Simulation summary

formula  space group  theory  surface energy per unit area [J m-2]
AlHf2NZr(0 1 0) slab  Cmcm, orthorhombic  r2SCAN meta-GGA  2.3